Computed values

We ran r2SCAN on orthorhombic NiPt3Sn (space group Pnma) and found that its mean atoms-in-molecules (AIM) charge on Ni is 0.42 e, its mean atoms-in-molecules (AIM) charge on Pt is -0.53 e and its mean atoms-in-molecules (AIM) charge on Sn is 1.16 e.
When Ti2VPd9 (space group P4/mmm) is calculated with r2SCAN, the mean atoms-in-molecules (AIM) charge on Ti is 1.59 e, the mean atoms-in-molecules (AIM) charge on V is 1.26 e and the mean atoms-in-molecules (AIM) charge on Pd is -0.49 e.
We ran r2SCAN+rVV10 on monoclinic PoS2 (space group C2/m) and found that its mean atoms-in-molecules (AIM) charge on Po is 0.75 e and its mean atoms-in-molecules (AIM) charge on S is -0.38 e.
When CaMg2Au4Ga (space group R-3m) is calculated with r2SCAN, the mean atoms-in-molecules (AIM) charge on Ca is 1.44 e, the mean atoms-in-molecules (AIM) charge on Mg is 1.60 e, the mean atoms-in-molecules (AIM) charge on Au is -1.29 e and the mean atoms-in-molecules (AIM) charge on Ga is 0.53 e.
When hexagonal Zr6NiBi2 (space group P-62m) is calculated with r2SCAN, the mean atoms-in-molecules (AIM) charge on Zr is 0.93 e, the mean atoms-in-molecules (AIM) charge on Ni is -2.18 e and the mean atoms-in-molecules (AIM) charge on Bi is -1.70 e.
We ran r2SCAN+rVV10 on monoclinic C17H16ClCuN3O2 (space group P21) and found that its mean atoms-in-molecules (AIM) charge on N is -1.26 e, its mean atoms-in-molecules (AIM) charge on H is 0.12 e, its mean atoms-in-molecules (AIM) charge on Cu is 1.10 e, its mean atoms-in-molecules (AIM) charge on C is 0.23 e, its mean atoms-in-molecules (AIM) charge on O is -1.25 e and its mean atoms-in-molecules (AIM) charge on Cl is -0.67 e.
When tetragonal Ti4CuZn5 (space group P4/mmm) is calculated with r2SCAN, the mean atoms-in-molecules (AIM) charge on Ti is 1.00 e, the mean atoms-in-molecules (AIM) charge on Cu is -0.20 e and the mean atoms-in-molecules (AIM) charge on Zn is -0.76 e.
When rhombohedral La8PtSe4S3 (space group R-3m) is calculated with r2SCAN+rVV10, the mean atoms-in-molecules (AIM) charge on La is 1.58 e, the mean atoms-in-molecules (AIM) charge on Pt is -2.09 e, the mean atoms-in-molecules (AIM) charge on Se is -1.46 e and the mean atoms-in-molecules (AIM) charge on S is -1.57 e.
When orthorhombic Mg3Pd2Sn (space group Cmmm) is calculated with r2SCAN, the mean atoms-in-molecules (AIM) charge on Mg is 1.55 e, the mean atoms-in-molecules (AIM) charge on Pd is -1.72 e and the mean atoms-in-molecules (AIM) charge on Sn is -1.20 e.
When orthorhombic Dy3NSe3 (space group Pnma) is calculated with r2SCAN, the mean atoms-in-molecules (AIM) charge on Dy is 1.91 e, the mean atoms-in-molecules (AIM) charge on N is -1.77 e and the mean atoms-in-molecules (AIM) charge on Se is -1.32 e.
We ran r2SCAN on orthorhombic ErPd2Ge (space group Pnma) and found that its mean atoms-in-molecules (AIM) charge on Er is 1.69 e, its mean atoms-in-molecules (AIM) charge on Pd is -0.77 e and its mean atoms-in-molecules (AIM) charge on Ge is -0.15 e.
When rock salt AgF (space group Fm-3m) is calculated with r2SCAN, the mean atoms-in-molecules (AIM) charge on Ag is 0.75 e and the mean atoms-in-molecules (AIM) charge on F is -0.75 e.
When orthorhombic Mg14CrAl (space group Amm2) is calculated with r2SCAN, the mean atoms-in-molecules (AIM) charge on Cr is -3.14 e and the mean atoms-in-molecules (AIM) charge on Al is -3.41 e.
We ran r2SCAN on Rh4PdAl5 (space group P4/mmm) and found that its mean atoms-in-molecules (AIM) charge on Rh is -2.13 e, its mean atoms-in-molecules (AIM) charge on Pd is -1.66 e and its mean atoms-in-molecules (AIM) charge on Al is 2.04 e.
When monoclinic InAlS3 (space group P21/m) is calculated with r2SCAN+rVV10, the mean atoms-in-molecules (AIM) charge on In is 1.34 e, the mean atoms-in-molecules (AIM) charge on Al is 2.35 e and the mean atoms-in-molecules (AIM) charge on S is -1.23 e.
We ran r2SCAN on rhombohedral Pd3Zn4 (space group R-3m) and found that its mean atoms-in-molecules (AIM) charge on Pd is -0.57 e and its mean atoms-in-molecules (AIM) charge on Zn is 0.43 e.
When Y4GeSe2 (space group Cmcm) is calculated with r2SCAN+rVV10, the mean atoms-in-molecules (AIM) charge on Y is 1.47 e, the mean atoms-in-molecules (AIM) charge on Ge is -2.36 e and the mean atoms-in-molecules (AIM) charge on Se is -1.76 e.
When monoclinic PbAcO2F (space group P21/m) is calculated with r2SCAN, the mean atoms-in-molecules (AIM) charge on Pb is 1.25 e, the mean atoms-in-molecules (AIM) charge on Ac is 2.32 e, the mean atoms-in-molecules (AIM) charge on O is -1.35 e and the mean atoms-in-molecules (AIM) charge on F is -0.87 e.
When monoclinic C14H14Cl2N2O4 (space group P21) is calculated with r2SCAN+rVV10, the mean atoms-in-molecules (AIM) charge on C is 0.43 e, the mean atoms-in-molecules (AIM) charge on H is 0.15 e, the mean atoms-in-molecules (AIM) charge on O is -1.22 e, the mean atoms-in-molecules (AIM) charge on N is -1.32 e and the mean atoms-in-molecules (AIM) charge on Cl is -0.26 e.
When Sr3Rh4Cu2 (space group C2/m) is calculated with r2SCAN, the mean atoms-in-molecules (AIM) charge on Sr is 1.32 e, the mean atoms-in-molecules (AIM) charge on Rh is -0.85 e and the mean atoms-in-molecules (AIM) charge on Cu is -0.26 e.
We ran r2SCAN on monoclinic K3TiOF5 (space group Cm) and found that its mean atoms-in-molecules (AIM) charge on K is 0.90 e, its mean atoms-in-molecules (AIM) charge on Ti is 2.40 e, its mean atoms-in-molecules (AIM) charge on O is -1.10 e and its mean atoms-in-molecules (AIM) charge on F is -0.80 e.
When orthorhombic CuAuGa2 (space group Imm2) is calculated with r2SCAN, the mean atoms-in-molecules (AIM) charge on Cu is -0.07 e, the mean atoms-in-molecules (AIM) charge on Au is -0.71 e and the mean atoms-in-molecules (AIM) charge on Ga is 0.39 e.
We ran r2SCAN on tetragonal LuFe4Al8 (space group I4/mmm) and found that its mean atoms-in-molecules (AIM) charge on Lu is 1.51 e, its mean atoms-in-molecules (AIM) charge on Fe is -2.13 e and its mean atoms-in-molecules (AIM) charge on Al is 0.88 e.
When ZnAl2S4 (space group Fd-3m) is calculated with r2SCAN, the mean atoms-in-molecules (AIM) charge on Zn is 0.99 e, the mean atoms-in-molecules (AIM) charge on Al is 2.38 e and the mean atoms-in-molecules (AIM) charge on S is -1.44 e.